Simulation summary

1. *Ta(NH$_{3}$)Br$_{5}$ → *Ta(HBr)(NH$_{2}$)Br$_{4}$ on ε-TaN(10-11) (N-terminated): r2SCAN+rVV10//rev-vdW-DF2 (remark: this method puts whole depositions too far uphill) reaction energy with each species adsorbed separately 0.87 eV
2. the reaction Ti(N(CH3)2)4* → Ti(N(CH3)2)3* + N(CH3)2* on Si-terminated TiSi(210) (axes b < c < a): harmonic transition-state theory on r2SCAN+rVV10//rev-vdW-DF2 (remark: the same calculation in rev-vdW-DF2 missed its lab check on barriers; the barrier may be too low, as DFT didn't follow the whole path) lg(k$_{fwd}$/s⁻¹) at 200 °C 11.7, lg(k$_{fwd}$/s⁻¹) at 300 °C 11.7, lg(k$_{fwd}$/s⁻¹) at 400 °C 11.7, 300 °C reverse rate constant per site at unit coverages, log10(k/s⁻¹) 4.3, base-10 logarithm of the reactive sticking coefficient at 300 °C 0.0
3. CuAl2 (I4/mcm), Ti-F pair (Ti on Al's site and interstitial F), θ phase structure, 96-site supercell, 3.23 Å apart, sharing no host neighbours, F beside 2 Al: RPBE on rescaled r2SCAN geometries (remark: not checked against measurements; the interaction reaches far, so further shells and periodic images may matter) binding energy (positive for attraction) -0.055 eV
4. clean (110) facet of Mo, reaction TaCl5 → TaCl4* + Cl* at a full inhibitor layer of aniline (bound by aniline → C6H6N* + ½ H2; 2.6 per nm²), surface cell area 1.54 nm²: r2SCAN+rVV10 (remark: not checked against measurements; the inhibitors move aside, over an unknown barrier) energy of the adsorbed products relative to the separated reactants -0.27 eV
5. gas-phase ion-pair formation e⁻ + TaMeCl3 → TaMeCl2⁺ + Cl⁻ + e⁻: B2GP-PLYP-D3(BJ)//ωB97X-D3(BJ) (remark: not checked against measurements) thermodynamic energy threshold E$_{thr}$ at 0 K 8.24 eV
6. interfacial Si dangling bond (O₂Si back-bonds) at the Si(111)/SiO$_{2}$ interface, 1.4 Å into the amorphous SiO2 from interface 1, total charge +1, reaction: Si-H + H on an anion → bare Si + H2: HSE06 + transition-state theory with a kT/h prefactor (remark: one path at one site in one model; the reactants have a lower arrangement; this method missed its lab check) log10 of the ZPE-corrected forward rate constant in s⁻¹ at 125 °C 5.7, log10 of the ZPE-corrected forward rate constant in s⁻¹ at 400 °C 8.8
7. rutile titanium(IV) oxide (P4$_{2}$/mnm), La at the Ti position (LaTi), using elemental reference phases for the atomic chemical potentials: HSE06 (remark: a hybrid suits this metal reservoir poorly; not checked against measurements) formation energy (E$_{F}$ = E$_{g}$/2) 2.37 eV, energetically most favorable charge state, Fermi level halfway between VBM and CBM -1 e, defect formation energy at the valence band maximum (q = +1) 2.07 eV, defect formation energy at the valence band maximum (q = -1) 4.07 eV
8. hydroxylated MgO(111), with 13.1 bridging OH per nm², band of the O-H stretch of weakly hydrogen-bonded OH bonded to three Mg (one mode per cell) at the reacting site after the step O-H* + MoO2Cl2 → O-MoO2Cl* + HCl, 0.9 nm² surface cell: rev-vdW-DF2 (remark: the product may have lower forms) mean bond distance of the stretching bonds 0.971 angstrom
9. substrate-free 1L 2H-WS$_{2}$ with one Ag adatom: HSE06 (remark: not checked against measurements) E$_{f}$(q = 0), μ_Ag = μ(fcc Ag) 2.15 eV
10. conversion of H$_{2}$O and Si(SiH$_{3}$)$_{3}$(OSiH$_{3}$) to Si(OH)(SiH$_{3}$)$_{2}$(OSiH$_{3}$) and SiH$_{4}$ in an aqueous medium, pure water as a continuum only, non-dissociated solutes at 1 mol/L: LC-ωPBE-D3(BJ)/SMD//B3LYP-D4 (remark: checked against only a few measurements) ΔG at 25 °C -84.1 kJ/mol
11. amorphous In2O3, O atom (bonded to 4 In; 3.40 Å from the defect) at interstitial H (charge +1; as a hydroxyl; nearest metals In at 2.6 Å, In at 2.6 Å, In at 2.8 Å, In at 2.8 Å and In at 3.5 Å): HSE06 on r2SCAN geometries (remark: such values missed their lab check; a learned potential made the glass) ¹⁷O quadrupolar coupling constant C_Q -2.36 MHz
12. M-phase (P21/c) HfO$_{2}$ (010) film with 6 layers of metal ions and vacuum on both sides, O → 2 Cl substitution, 1 per 26 Å² on each side: HSE06 on r2SCAN+rVV10 geometries (remark: not checked against measurements; the k-mesh can miss a band edge) mean ionization potential (IP) of the top and bottom surfaces 8.93 eV, χ (mean of both faces) 3.56 eV, calculated E$_{g}$ (counting any surface states) 5.4 eV
13. NHNH adsorbate on Rh(111): r2SCAN+rVV10//rev-vdW-DF2 (remark: the same calculation in rev-vdW-DF2 missed its lab check on binding energies; the slab's lower magnetic state isn't used) harmonic Gibbs free energy of adsorption at 10 Pa and 200 °C -0.99 eV, harmonic Gibbs free energy of adsorption at 10 Pa and 300 °C -0.73 eV, harmonic Gibbs free energy of adsorption at 10 Pa and 400 °C -0.48 eV
14. clean (111) facet of Cu, reaction tBuCOOH → O2CtBu* + H* (by O-H scission; tBuCOOH = pivalic acid), lateral cell area 0.88 nm², under 10 Pa of gas: transition-state theory on r2SCAN+rVV10 (remark: this method missed its lab check on sticking probabilities) Arrhenius activation energy referenced to the adsorbed state at 250 °C 0.46 eV, log₁₀ of the Arrhenius prefactor for the surface reaction starting from the adsorbed state, in s⁻¹, at 250 °C 12.8, log10 k$_{fwd}$ (k$_{fwd}$ in s⁻¹, adsorbed reactant) at 250 °C 8.4, base-10 logarithm of the reverse rate coefficient in s⁻¹ at 250 °C 3.3, log10 of the reaction probability per surface collision at 250 °C -1.3
15. the Σ27 (115)[1-10] symmetric tilt grain boundary in fluorite CoSi2: RPBE (remark: not checked against measurements; may include another fault beside the boundary; a lower structure may exist) grain boundary energy 0.837 J/m²
16. loss of one H atom from adsorbed HN(CH$_{3}$)$_{2}$ to the surface, forming N(CH$_{3}$)$_{2}$* and H*, on Si-terminated MoSi$_{2}$(112) in the tetragonal phase: harmonic transition-state theory on optB88-vdW//rev-vdW-DF2 (remark: the same calculation in rev-vdW-DF2 missed its lab check on barriers) lg(k$_{fwd}$/s⁻¹) at 200 °C 4.5, lg(k$_{fwd}$/s⁻¹) at 300 °C 6.0, lg(k$_{fwd}$/s⁻¹) at 400 °C 7.0, 300 °C reverse rate constant per site at unit coverages, log10(k/s⁻¹) 0.2, base-10 logarithm of the reactive sticking coefficient at 300 °C -0.1
17. the gas-phase dissociation SiCl2(AsH3) → SiCl(AsH3) + Cl: r2SCAN-D4//ωB97X-D3(BJ) (remark: not checked against measurements) BDE(0 K) 4.12 eV
18. bare W(110), S atom (bonded to 4 W of the surface) of reacted H2S (split into S (on W) and 2 × H (on W)), coverage 0.88 per nm²: RPBE ΔSCF on r2SCAN+rVV10 geometries (remark: not checked against measurements; other products may be lower) work-function-corrected S 2p3/2 binding energy shift vs. S with 2 bonded H neighbours in H$_{2}$S vapour (Φ of the adsorbate-free surface added) -3.58 eV
19. a-InGaZnO (In:Ga:Zn = 1:1:4), O atom (bonded to 1 In, 1 Ga and 1 Zn; 3.50 Å from the defect) at an O vacancy (charge 0; the missing O was bonded to 4 Zn; nearest metals Zn at 1.5 Å, Zn at 1.8 Å, Zn at 1.9 Å, Zn at 2.8 Å and Zn at 3.3 Å): LAK on r2SCAN geometries (remark: such values missed their lab check; a learned potential made the glass; the sign means little, as η is near 1) ¹⁷O quadrupolar coupling constant C_Q 3.91 MHz
20. nucleophilic cleavage of the Si–Si bond by HO$_{2}$⁻(aq) (O–O intact) in the silicon model cluster Si(SiH$_{3}$)(OH)$_{2}$-SiH$_{3}$, associative alternative to the lowest reaction path identified, at 1 M etchant with 3 more explicit waters: DLPNO-CCSD(T)/CBS//B3LYP-D4 plus ωB97M-V/SMD solvation (remark: this method missed its lab check) Gibbs energy of activation at 25 °C taken as the largest increase from the reactants or any preceding minimum 35.8 kJ/mol
21. rutile tin(IV) oxide (P4$_{2}$/mnm), S at the O position (SO), charge state 0: r2SCAN (remark: such values missed their lab check) mean initial-state O 1s binding energy shift of 2 atoms at 3.3 Å from the defect centre, relative to the pristine crystal 0.01 eV, O 1s XPS binding energy shift from the pristine host (initial-state approximation, one atom 4.2 Å away from the defect center) 0.30 eV, mean initial-state O 1s binding energy shift of 2 atoms at 4.3 Å from the defect centre, relative to the pristine crystal 0.21 eV, mean initial-state O 1s binding energy shift of 2 atoms at 5.2 Å from the defect centre, relative to the pristine crystal -0.13 eV
22. osmium (P6$_{3}$/mmc), freestanding 0.69 nm thick membrane with (11-20) surface orientation, made, 5-layer slab: r2SCAN Fermi-level DOS per atom 1.24 states/(eV atom)
23. koutekite (Cu$_{5}$As$_{2}$), r2SCAN-relaxed structure, c < a < b: PBEsol + Boltzmann transport with a constant mean free path (remark: the same calculation in r2SCAN missed its lab check) effective carrier density derived from the magnitude of the averaged Hall coefficient at 295 K 5.53 ×10²² cm⁻³, ratio of Hall mobility to mean free path (in nm) at 295 K 0.848 cm²/Vs
24. two-atom system of uncharged He and F in free space, lowest-lying electronic state obtained: scalar-relativistic r2SCAN HOMO energy at 2 Å -10.69 eV, HOMO energy at 2.2 Å -10.73 eV